hydroxylated (101) surface of α-cristobalite SiO2, 4.9 OH nm⁻², all single silanols, reaction O-AlH2(NEtMe2)* + O3 → O-AlH(NEtMe2)(OOOH)* (oxidant's insertion; following O-H* + AlH3(NEtMe2) → O-AlH2(NEtMe2)* + H2; the grafted Al is bonded to one O of the surface), slab model with a 1.63 nm² lateral cell by r2SCAN+rVV10 -> zero-point correction to the adsorption energy before reaction 0.02 eV, zero-point correction to the reaction energy (from the separated reactants to the product) 0.21 eV
Cl-covered Ge(001)-2×1, reaction SiH2(g) + Cl* → SiH2Cl* (insertion in a surface bond) at a surface Ge atom, 2.56 nm² cell by r2SCAN+rVV10 (remark: a structure isn't fully relaxed) -> zero-point correction to the adsorption energy before reaction 0.17 eV
hydroxylated α-Al2O3(0001) with 15.3 bridging OH per nm², reaction O-H* + Al(iPr)3 → O-Al(iPr)2* + C3H8 (first ligand exchange), simulation box cross-sectional area: 1.37 nm2 by r2SCAN+rVV10 -> zero-point correction to the adsorption energy before reaction -0.01 eV, zero-point correction to the reaction energy (from the separated reactants to the separated products) 0.02 eV